Within DD-RSH-CAM, Ba on Ga's site in ZnInGaO4 (space group R3m) is found to have a displacement of the Ba atom from the lattice site (charge +1) of 0.34 Å.